r2SCAN+U run on FeTi2O5 (Cmcm), (110) surface finished: E_ads(CO) on a metal or metalloid ion = -0.42 eV
the study of doping limits (r2SCAN+rVV10, against HSE06's band edges) run on LiBC (lithium borocarbide) (P63/mmc, no. 194) finished: E_C − E_F at the n-type doping limit = -1.05 eV, p-type doping limit above the VBM = -0.66 eV, max(n-type doping limit below CBM, p-type doping limit above VBM) = -0.66 eV
DFT (r2SCAN) run on HfMnNi6 (Fm-3m) finished: cell volume per atom = 11.9 Å³ per atom
DFT (r2SCAN) run on Sc31SbO32(O2)16 (Cm) finished: magnetization M = 0.00 μB per atom